According to LDA, Nb2WRuC4 (space group #156) has a density of states within about 0.2 eV of the Fermi energy of 0.433 states/eV per atom.
According to WC, Hf2PbC MAX phase (biaxial ε∥ = +1.5%, (0001) plane) has a density of states within about 0.2 eV of the Fermi energy of 0.391 states/eV per atom.
At the PBEsol+SOC level, Ta2CuAl5 (space group #123) (constrained to the Mo2CuAl5 lattice) shows a density of states within about 0.2 eV of the Fermi energy of 0.551 states/eV per atom.
According to rev-vdW-DF2, MoW3 (space group #71) has a density of states within about 0.2 eV of the Fermi energy of 0.490 states/eV per atom and a mean Fermi speed of 7.251 10⁵ m/s.
At the r2SCAN+SOC level, Ca2PtRh3 (space group #166) shows a density of states within about 0.2 eV of the Fermi energy of 0.765 states/eV per atom.
At the LAK level, Pd3Ga2 (space group #139) shows a density of states within about 0.2 eV of the Fermi energy of 0.305 states/eV per atom.
At the TASK level, MoPdNi2Ge2 (space group #99) shows a density of states within about 0.2 eV of the Fermi energy of 0.774 states/eV per atom.
At the r2SCAN level, alpha-TiPt shows a density of states within about 0.2 eV of the Fermi energy of 0.864 states/eV per atom and a mean Fermi speed of 3.696 10⁵ m/s.
At the AM05 level, Ca3MgAg2 (space group #123) shows a density of states within about 0.2 eV of the Fermi energy of 0.796 states/eV per atom.
At the r2SCAN level, ω-Ta (space group #191) shows a density of states within about 0.2 eV of the Fermi energy of 0.971 states/eV per atom and a mean Fermi speed of 4.948 10⁵ m/s.
At the rVV10+SOC level, HfSTe (space group #156) shows a density of states within about 0.2 eV of the Fermi energy of 0.226 states/eV per atom.
According to PBEsol, V2AlZn5 (space group C222) has a density of states within about 0.2 eV of the Fermi energy of 0.755 states/eV per atom, a spin polarisation of the electronic states near the Fermi level of -11.99 % and a maximum spin magnetic moment on a single atom of 1.794 Bohr magnetons.
According to HSE06, Ag3ZnIn2 (space group #123) (constrained to the Mg3ZnIn2 lattice) has a density of states within about 0.2 eV of the Fermi energy of 0.288 states/eV per atom.
At the OFR2 level, Sc3P2Se (space group #71) (constrained to the Sc3As2Se lattice) shows a density of states within about 0.2 eV of the Fermi energy of 0.321 states/eV per atom.
According to r2SCAN, WMoRh2 (space group #123) has a density of states within about 0.2 eV of the Fermi energy of 0.459 states/eV per atom, a mean Fermi speed of 7.365 10⁵ m/s, a GH of 160.4 GPa, a Hill Young's modulus EH of 408.9 GPa, an elastic stiffness c11 of 613.8 GPa and an elastic stiffness c12 of 96.94 GPa.
According to TASK, Na2FeO2 (space group #164) (remark: not the ground state) has a density of states within about 0.2 eV of the Fermi energy of 0.373 states/eV per atom, a spin polarisation of the electronic states near the Fermi level of -82.32 % and a maximum spin magnetic moment on a single atom of 4.103 Bohr magnetons.
At the HSE06 level, V3SnN (space group #221) shows a density of states within about 0.2 eV of the Fermi energy of 0.528 states/eV per atom.
At the r2SCAN+D3(BJ) level, TaSnS3Te (space group #156) shows a density of states within about 0.2 eV of the Fermi energy of 0.569 states/eV per atom.
At the SCAN level, Sc3RuGa2Al3 (space group #189) shows a density of states within about 0.2 eV of the Fermi energy of 0.493 states/eV per atom.
At the LDA level, Ta2GaB (space group #194) shows a density of states within about 0.2 eV of the Fermi energy of 0.210 states/eV per atom.
At the r2SCAN level, HgTl (space group #221) shows a density of states within about 0.2 eV of the Fermi energy of 0.515 states/eV per atom and a mean Fermi speed of 11.20 10⁵ m/s.
According to PBEsol, CaCuZn2 (space group #160) has a density of states within about 0.2 eV of the Fermi energy of 0.470 states/eV per atom, a mean Fermi speed of 7.020 10⁵ m/s, a GH of 27.58 GPa, a Hill Young's modulus EH of 70.92 GPa, an elastic stiffness c11 of 139.2 GPa and an elastic stiffness c12 of 53.62 GPa.
At the r2SCAN-L level, Ti3Al (space group #221) (constrained to the Ti3In lattice) shows a density of states within about 0.2 eV of the Fermi energy of 1.158 states/eV per atom.
According to r2SCAN, Ta2BeCo3 (space group R-3m) (on the lattice of Ta2BeNb3) has a density of states within about 0.2 eV of the Fermi energy of 0.666 states/eV per atom, a spin polarisation of the electronic states near the Fermi level of -22.56 % and a maximum spin magnetic moment on a single atom of 2.172 Bohr magnetons.